Computed values

## monolayer SnS2 on AuIn2(111)
r2SCAN+rVV10 with HSE06 band edges results
remark: this method failed a lab check: a barrier's change between two contacts, against spectra
electron barrier height: 0.206 eV
hole barrier height: 2.258 eV

## film of TiO₂(110) (P4₂/mnm) on ZrSiO₄(100) (I4₁/amd)
r2SCAN+rVV10 results
W_sep: 0.74 J m⁻²
d_min (film–substrate): 2.11 angstrom
interface dipole (ID): 0.40 eV

## Pm-3m BaNbO3(100) on P-6m2 MoP(10-11)
r2SCAN+rVV10 results
W_sep: 2.43 J m⁻²
d_min (film–substrate): 2.11 angstrom
contact potential difference Φ(film) − Φ(substrate): -1.93 eV

## Ca-terminated CaSnO₃(010) with a NiAl(110) overlayer
r2SCAN+rVV10 with HSE06 band edges results
electron barrier height: 0.24 eV

## P21/m HfS3(001) on I4/mmm Ba4As2O(001)
r2SCAN+rVV10 with HSE06 band edges results
Ev(film) - Ev(substrate): -1.62 eV
Ec(film) - Ec(substrate): -0.81 eV

## interface of CdSe₀.₈₇₅S₀.₁₂₅ with CdSe, pseudomorphic on CdSe(001)
HSE06 with spin–orbit coupling results
Ec(second layer) - Ec(first layer): -0.007 eV
Ev(first layer) - Ev(second layer): -0.034 eV
computed band gap Eg of the first layer: 1.428 eV
computed band gap Eg of the second layer: 1.387 eV

## film of Th₃P₄(110) (I-43d) on InP(110) (F-43m)
r2SCAN+rVV10 with HSE06 band edges results
Ev(film) - Ev(substrate): 0.33 eV
Ec(film) - Ec(substrate): -0.51 eV

## Yb₃Si₅(10-10) (P-62m) contact on MoO₃(100) (Pnma)
r2SCAN+rVV10 with HSE06 band edges results
remark: this method failed a lab check: a barrier's change between two metals on one substrate
electron barrier height: 0.19 eV
hole barrier height: 3.01 eV